Crystal & Symmetry & Theory & Magnetic moment [μB/atom] \\
\hline
Sr2RhGa3 & P6/mmm & DFT (r2SCAN) & 0.0 \\